Calculated properties

Formula	System	Method	Remark	Result
bare wurtzite ZnO(10-10)	reaction NH3 → NH2* + H* (dissociative adsorption), 1.34 nm² surface cell	r²SCAN+rVV10	charges from the smooth valence density	total Bader charge of the atoms that came from the gas, at the transition state 0.10 e; total Bader charge of the atoms that came from the gas, with the products adsorbed 0.14 e
GaN(10-10), with one F on each top Ga and one H on each top N	etch step *GaF + *NH + HCl(g) → *GaF-Cl + *NH-H (HCl splitting its H-Cl bond over GaF and NH), 0.99 nm² cell	r²SCAN+rVV10	charges from the smooth valence density	total Bader charge of the gas-derived atoms at the transition state -0.10 e; total Bader charge of the gas-derived atoms in the adsorbed product state -0.09 e
bare HfO$_{2}$(-111) in the monoclinic phase	reaction AlMe2Cl → AlMeCl* + Me* (dissociative adsorption), 1.31 nm² surface cell	r²SCAN+rVV10	other bonds change too; charges from the smooth valence density	total Bader charge of the atoms that came from the gas, at the transition state 0.27 e; total Bader charge of the atoms that came from the gas, with the products adsorbed 0.30 e
bare GaAs(110)	etch step PF3(g) → F (on 1 Ga) + PF2 (on 1 As) (PF3 breaking its P-F bond), 1.35 nm² cell	r²SCAN+rVV10	charges from the smooth valence density	total Bader charge of the gas-derived atoms at the transition state -0.57 e; total Bader charge of the gas-derived atoms in the adsorbed product state -0.66 e
bare In0.5Ga0.5As(110)	etch step HCl(g) → Cl (on 1 In) + H (on 1 As) (HCl splitting its H-Cl bond, starting over In and As), 1.46 nm² cell	r²SCAN+rVV10	the alloy is an ordered stand-in; charges from the smooth valence density	total Bader charge of the gas-derived atoms in the adsorbed product state -0.82 e
chlorine-covered α-cristobalite SiO$_{2}$(101) at 4.9 Cl atoms/nm²	etch step (*O)3SiCl + HCl(g) → (*O)2SiCl2 + *OH (HCl breaking the Si-O back bond), 1.63 nm² supercell	r²SCAN+rVV10	charges from the smooth valence density	total Bader charge of the gas-derived atoms at the transition state -0.04 e; total Bader charge of the gas-derived atoms in the adsorbed product state -0.07 e
clean InP(110)	reaction SbH3(g) → SbH2* + H* (dissociative adsorption; SbH2 goes to the In atom and H to the P atom) at two bonded surface atoms (bare In and bare P), 1.47 nm² cell	r²SCAN+rVV10	charges from the smooth valence density	total Bader charge of the atoms that came from the gas, at the transition state -0.04 e; total Bader charge of the atoms that came from the gas, with the products adsorbed -0.56 e
bare AlAs (110) surface	reaction NH3(g) → NH2* + H* (dissociative adsorption; NH2 goes to the Al atom and H to the As atom) at two bonded surface atoms (bare Al and bare As), 1.36 nm² surface cell	r²SCAN+rVV10	charges from the smooth valence density	total Bader charge of the atoms that came from the gas, at the transition state -0.70 e; total Bader charge of the atoms that came from the gas, with the products adsorbed -1.15 e